First-principles data

Calcium incorporated on the hafnium sublattice in baddeleyite-type HfO$_{2}$ (charge -1, spin 1/2, about C1 symmetry, nucleus: O with 2 Hf at 2.09 to 2.20 Å and 1 Ca at 2.28 Å, with the most spin) was studied in r2SCAN on HSE06 geometries (remark: this charge is never the stable one; in a test radical the isotropic part was over 25% off the all-electron value), where its ¹⁷O hyperfine coupling (A$_{xx}$ + A$_{yy}$ + A$_{zz}$)/3 equals -83.2 MHz and its axial component of the ¹⁷O hyperfine tensor, (A∥ − A$_{iso}$)/2 equals -109 MHz.
A complex of gallium incorporated on the aluminum sublattice and copper in an interstitial position in sapphire (Al$_{2}$O$_{3}$) (charge +2, spin 1/2, about C1 symmetry, nucleus: O with 1 Cu at 1.91 Å and 4 Al at 1.91 to 2.09 Å, 1.91 Å from the atom with the most spin) was studied in r2SCAN on HSE06 geometries (remark: in a test radical the isotropic part was over 25% off the all-electron value), where its ¹⁷O hyperfine coupling (A$_{xx}$ + A$_{yy}$ + A$_{zz}$)/3 equals -41.7 MHz and its axial component of the ¹⁷O hyperfine tensor, (A∥ − A$_{iso}$)/2 equals -18.9 MHz.
Within HSE06 hybrid DFT, technetium incorporated on the zirconium sublattice in m-ZrO$_{2}$ (charge +1, spin 1, about C1 symmetry, nucleus: O with 1 Tc at 2.05 Å and 3 Zr at 2.18 to 2.31 Å, 2.05 Å from the atom with the most spin) is found to have a ¹⁷O hyperfine coupling (A$_{xx}$ + A$_{yy}$ + A$_{zz}$)/3 of -1.49 MHz, an axial component of the ¹⁷O hyperfine tensor, (A∥ − A$_{iso}$)/2 of -3.39 MHz, a C$_{Q}$(¹⁷O) of -4.22 MHz, an electric field gradient asymmetry parameter of 0.22, a ∫(ρ↑ − ρ↓) dV over the atom's Voronoi cell of 0.041 electrons and a net p-electron spin within the atom's projector augmented-wave sphere of 0.017 electrons.
A complex of calcium incorporated on the gallium sublattice and hydrogen in an interstitial position in beta-Ga$_{2}$O$_{3}$ [C2/m, monoclinic] (charge +1, spin 1/2, on the Ga site with 6 O at a mean 2.00 Å, about C1 symmetry, nucleus: O with 3 Ga at 1.84 to 1.98 Å, 2.78 Å from the atom with the most spin) was studied in DD-PBE0 on HSE06 geometries, where its ¹⁷O hyperfine coupling (A$_{xx}$ + A$_{yy}$ + A$_{zz}$)/3 equals -14.4 MHz, its axial component of the ¹⁷O hyperfine tensor, (A∥ − A$_{iso}$)/2 equals -11.1 MHz, its C$_{Q}$(¹⁷O) equals 4.18 MHz and its ∫(ρ↑ − ρ↓) dV over the atom's Voronoi cell equals 0.062 electrons.
Ti on Hf's site next to interstitial H in HfZrO4 [Pc] (polar orthorhombic phase, Hf and Zr in alternate (001) planes, charge -3, spin 1, about C1 symmetry, nucleus: O with 1 Hf at 2.00 Å, 1 Zr at 2.08 Å and 1 Ti at 2.22 Å, 2.22 Å from the atom with the most spin) was studied in PBEsol on HSE06 geometries, where its ¹⁷O hyperfine coupling (A$_{xx}$ + A$_{yy}$ + A$_{zz}$)/3 equals 1.55 MHz, its axial component of the ¹⁷O hyperfine tensor, (A∥ − A$_{iso}$)/2 equals -0.87 MHz, its C$_{Q}$(¹⁷O) equals 1.18 MHz and its ∫(ρ↑ − ρ↓) dV over the atom's Voronoi cell equals 0.036 electrons.
Within PBEsol on HSE06 geometries, a complex of scandium incorporated on the magnesium sublattice and a magnesium vacancy defect in MgO (charge 0, spin 1/2, about Cs symmetry, nucleus: O with 5 Mg at 2.14 to 2.22 Å, with the most spin) (remark: HSE06, which gave the structure, may spread the hole too far) is found to have a ¹⁷O hyperfine coupling (A$_{xx}$ + A$_{yy}$ + A$_{zz}$)/3 of -22.2 MHz, an axial component of the ¹⁷O hyperfine tensor, (A∥ − A$_{iso}$)/2 of -67.5 MHz, a C$_{Q}$(¹⁷O) of -7.83 MHz and a ∫(ρ↑ − ρ↓) dV over the atom's Voronoi cell of 0.462 electrons.
Ir on Ti's site in rutile TiO2 [P42/mnm] (charge 0, spin 1/2, about C2h symmetry, nucleus: O with 3 Ti at 1.95 to 1.98 Å, 4.08 Å from the atom with the most spin, mean of 4 alike) was studied in HSE06 hybrid DFT, where its ¹⁷O hyperfine coupling (A$_{xx}$ + A$_{yy}$ + A$_{zz}$)/3 equals -0.40 MHz, its axial component of the ¹⁷O hyperfine tensor, (A∥ − A$_{iso}$)/2 equals -0.43 MHz, its C$_{Q}$(¹⁷O) equals 1.70 MHz, its electric field gradient asymmetry parameter equals 0.87, its ∫(ρ↑ − ρ↓) dV over the atom's Voronoi cell equals 0.002 electrons and its net p-electron spin within the atom's projector augmented-wave sphere equals 0.002 electrons.